At the CCSD(T)//ωB97X-D3(BJ) level, the gas-phase electron-impact dissociative ionization CH2FCH2 + e⁻ → CH2⁺ + CH2F + 2e⁻ (parent molecule: 2-fluoroethyl radical) (remark: not checked against measurements) shows a thermodynamic threshold energy at 0 K of 14.59 eV.
According to r²SCAN-D4//ωB97X-D3(BJ), the gas-phase dissociative ionization e⁻ + GaCl2(OiPr) → GaCl(OiPr) + Cl⁺ + 2 e⁻ (remark: not checked against measurements) has a thermodynamic threshold energy at 0 K of 17.17 eV.
According to B2GP-PLYP-D3(BJ)//ωB97X-D3(BJ), the gas-phase dissociative ionization e⁻ + SiCl(NH3) → SiCl⁺ + NH3 + 2 e⁻ (remark: not checked against measurements) has a thermodynamic threshold energy at 0 K of 8.11 eV.
At the B2GP-PLYP-D3(BJ)//ωB97X-D3(BJ) level, the gas-phase dissociative ionization e⁻ + iPr-amd → (CH3)2CHNC(CH3)NC(CH3)2 + H⁺ + 2 e⁻ (parent molecule: the neutral radical of the N,N'-diisopropylacetamidinato ligand) (remark: not checked against measurements) shows a thermodynamic threshold energy at 0 K of 14.73 eV.
According to B2GP-PLYP-D3(BJ)//ωB97X-D3(BJ), F atom elimination from SiFBr2I upon gas-phase electron capture to leave the SiBr2I⁻ anion (remark: not checked against measurements) has a thermodynamic threshold energy at 0 K of 3.13 eV.
According to B2GP-PLYP-D3(BJ)//ωB97X-D3(BJ), the gas-phase ion-pair formation e⁻ + SiMe2F → SiMeF⁺ + CH3⁻ + e⁻ (remark: not checked against measurements) has a thermodynamic threshold energy at 0 K of 11.09 eV.
At the PBE0-D3(BJ)//ωB97X-D3(BJ) level, the gas-phase dissociative electron attachment e⁻ + SiH(OEt)2 → Si(OEt)2⁻ + H (remark: not checked against measurements) shows a thermodynamic threshold energy at 0 K of 1.87 eV.
According to ωB97M-V//ωB97X-D3(BJ), the gas-phase dissociative ionization e⁻ + Nb(SH)4 → Nb(SH)3⁺ + SH + 2 e⁻ (remark: not checked against measurements) has a thermodynamic threshold energy at 0 K of 10.85 eV.